DFT results

Y3RuO7 in C222_1, calculated at 300 K; r2SCAN; lattice contribution to the thermal conductivity along a within one grain of size 100 nm 1.5 W/(m K); lattice thermal conductivity along the b axis within a single 100 nm grain 1.6 W/(m K); lattice thermal conductivity along the c axis within a single 100 nm grain 2.3 W/(m K)
BaAu2SiSe4 in I222, calculated at 600 K; r2SCAN+rVV10; lattice contribution to the thermal conductivity along a within one grain of size 100 nm 0.73 W/(m K); lattice thermal conductivity along the b axis within a single 100 nm grain 0.26 W/(m K); lattice thermal conductivity along the c axis within a single 100 nm grain 0.49 W/(m K)
Ag4Ni3Sb2O10 in C2/m, calculated at 300 K; r2SCAN+U; lattice contribution to the thermal conductivity along a within one grain of size 100 nm 7.0 W/(m K); lattice thermal conductivity along the b axis within a single 100 nm grain 5.7 W/(m K); lattice thermal conductivity along the c axis within a single 100 nm grain 8.9 W/(m K)
PrBr3 in P6_3/m, calculated at 600 K; r2SCAN+rVV10; lattice contribution to the thermal conductivity along a within one grain of size 100 nm 0.69 W/(m K); lattice thermal conductivity along the b axis within a single 100 nm grain 0.69 W/(m K); lattice thermal conductivity along the c axis within a single 100 nm grain 1.4 W/(m K)
Eu2BrClF2 in P4mm, at 600 K; r2SCAN; lattice contribution to the thermal conductivity along a within one grain of size 100 nm 1.1 W/(m K); lattice thermal conductivity along the b axis within a single 100 nm grain 1.1 W/(m K); lattice thermal conductivity along the c axis within a single 100 nm grain 0.56 W/(m K)
NiZrF6 in R-3, calculated at 300 K; r2SCAN+U; lattice contribution to the thermal conductivity along a within one grain of size 100 nm 3.0 W/(m K); lattice thermal conductivity along the b axis within a single 100 nm grain 3.0 W/(m K); lattice thermal conductivity along the c axis within a single 100 nm grain 4.1 W/(m K)
Al2O3 in Pbca, calculated at 300 K; r2SCAN; lattice contribution to the thermal conductivity along a within one grain of size 100 nm 15 W/(m K); lattice thermal conductivity along the b axis within a single 100 nm grain 13 W/(m K); lattice thermal conductivity along the c axis within a single 100 nm grain 11 W/(m K)
BaIn2Se2S2 in Cccm, calculated at 600 K; r2SCAN+rVV10; lattice contribution to the thermal conductivity along a within one grain of size 100 nm 1.3 W/(m K); lattice thermal conductivity along the b axis within a single 100 nm grain 0.81 W/(m K); lattice thermal conductivity along the c axis within a single 100 nm grain 0.77 W/(m K)